Simulation summary

compound & symmetry & theory & result \\
\hline
B2Co2Pr & I4/mmm, no. 139 & r2SCAN meta-GGA & plasma energy (a) 3.8 eV; plasma energy (c) 4.5 eV \\
monoclinic Cu$_6$Sn$_5$ & C2/c & DFT (PBEsol) & plasma energy 5.9 eV; root mean square Fermi speed 0.84 ×10⁶ m/s; states of both spins at Fermi level 0.33 per eV per atom; electron phonon coupling lambda 0.32; transport electron phonon coupling 0.33; phonon energy below which half of the transport coupling lies 12 meV \\
orthorhombic Sr$_3$Pd$_4$Ge$_4$ & Immm & r2SCAN meta-GGA & plasma energy 3.9 eV; root mean square Fermi speed 0.54 ×10⁶ m/s; coupling weighted logarithmic mean phonon energy 9.6 meV; coupling weighted root mean square phonon energy 13 meV; lambda times mean square phonon energy 79 meV²; phonon energy below which half of lambda lies 9.8 meV \\
orthorhombic ScNbB$_4$ & Immm & r2SCAN meta-GGA & plasma energy 4.2 eV; root mean square Fermi speed 0.71 ×10⁶ m/s; states of both spins at Fermi level 0.13 per eV per atom; electron phonon coupling lambda 0.17; transport electron phonon coupling 0.18; phonon energy below which half of the transport coupling lies 39 meV \\